Sm4MgRh [F-43m, #216] | r²SCAN (remark: metallic, and in good metals electrons carry most of the heat) | B/G ratio 2.16 | P-wave velocity V_P 3.45 km s⁻¹ | transverse speed of sound 1.84 km s⁻¹ | average sound velocity 2.06 km s⁻¹ | Debye temperature 201 K | minimum lattice thermal conductivity 0.43 W/mK